| Crystal | Space group | Theory | Incompressibility [GPa] |
|---|---|---|---|
| AlMn8NbHf2 | P3m1, no. 156 | DFT (r2SCAN) | 87 |
| Hf5BSb3 | P63/mcm, no. 193 | DFT (r2SCAN) | 132 |
| Ru3Ge7 | Im-3m, no. 229 | DFT (r2SCAN) | 147 |
| WZn7Cd24O32 | Cm, no. 8 | DFT (r2SCAN) | 92 |
| RhCu4 | R-3m | DFT (r2SCAN) | 183 |
| K2NiF4-type RuBa2O4 | - | DFT (r2SCAN) | 120 |
| FeAlSi | I4mm | DFT (r2SCAN) | 164 |
| Zn2Au10Ca | Fmmm, no. 69 | DFT (r2SCAN) | 118 |
| V7Zn16Bi8SbO48 | P1, no. 1 | DFT (r2SCAN) | 82 |
| Nb3Se2 | I4/mmm, no. 139 | r2SCAN+rVV10 | 76 |
| ZrTi2O | Cmmm | DFT (r2SCAN) | 152 |
| AlHf3 | Cmcm, no. 63 | DFT (r2SCAN) | 116 |
| Al3NiTi2 | P4/mmm, no. 123 | DFT (r2SCAN) | 135 |
| Al2Ti6C | P-3m1, no. 164 | DFT (r2SCAN) | 128 |
| ilmenite-type VCuO3 | R-3, no. 148 | DFT (r2SCAN) | 168 |
| CoTi2O5 (cobalt dititanate) | Cmcm, no. 63 | r2SCAN+U+rVV10 | 191 |